DFT results

crystal & space group & case & method & substitution energy [eV] \\
\hline
TaNbW2Co8 & P3m1, trigonal & point defect Ni_{Co} (site 2 of 4), 1/24 substitution & PET-OMat-S (machine-learned potential) & 0.1 \\